Simulation summary

According to HSE06 on r2SCAN geometries, F-43m BAs with [Si_B] = 1.1×10²¹ cm⁻³ (3.12% of B sites) (periodically repeated neutral dopants, lattice constants fixed at the undoped r2SCAN values, no SOC) (remark: not checked against measurements) has a number of free electrons per dopant of 1 and a theoretical band gap of the undoped host of 1.820 eV.

According to DD-RSH-CAM, Pd replacing Al (Pd(Al)) in InAl3As4 (P-43m) (ordered alloy) has a distance from the Pd atom to its nearest neighbour, As (charge +1) of 2.44 Å, a displacement of the Pd atom from the lattice site (charge +1) of 0.09 Å, a distance from the Pd atom to its nearest neighbour, As (charge 0) of 2.44 Å, a displacement of the Pd atom from the lattice site (charge 0) of 0.17 Å, a distance from the Pd atom to its nearest neighbour, As (charge -2) of 2.48 Å and a displacement of the Pd atom from the lattice site (charge -2) of 0.05 Å.

According to rev-vdW-DF2, an ordered monolayer of the alkene C13H27N (Si-H* + R-CH=CH2 → Si-CH2CH2R*, R = 11-aminoundecyl) on H-passivated Si(111) surface with one H per top-layer Si (molecules packed at 3.13 per nm², 2 to a cell) (remark: this kind of calculation missed its lab check; such tilts were far too large) has a mean tilt of the tails from the surface normal of 58 degrees.

At the PBEsol ΔSCF on r2SCAN+rVV10 geometries level, an O atom (in C4H11O3Si; bonded to C and Si) of the adsorbed product of the step O-Si(OEt)3* + H2O → O-Si(OH)(OEt)2* + EtOH (earlier: Si(OEt)4 binds at O-H and loses OEt as EtOH) on amorphous InGaZnO4 with a surface OH density of 6.9 nm⁻² (adsorption density 0.86 nm⁻²) (remark: its lab check passed, but had no case like this; one small patch, and a learned potential made the glass; the surface is metastable, as it has a lower form; the product may have lower forms) shows a core-level O 1s binding energy (from the vacuum level of the adsorbate-free surface, calibrated to one measured line) of 536.47 eV and a core-level O 1s binding-energy shift (relative to the substrate's own line) of 1.83 eV.